{"formula": "Y3MgAs3Te", "sg": "I-43m", "xc": "r²SCAN", "volume [Å³/atom]": 25.2}